Q: What does GLLB-SC give for SSe2TeZn4 (I-4)?
A: The calculated band gap is 2.08 eV.

Q: What does HSE06@PBE give for CsCl-type CsF (Pm-3m)?
A: The calculated band gap is 8.23 eV.
In the lab, CsF (Fm-3m) shows a band gap of 10.0 eV.

Q: What does PBE0@PBE give for AsIn3P2 (P3m1) (ordered P3m1 structure with 33% unlike-atom pairs)?
A: The calculated band gap is 1.75 eV.

Task: estimate the DFT-LDA result for scandium tantalate (ScTaO4) (Cmc21).
Answer: calculated band gap 3.51 eV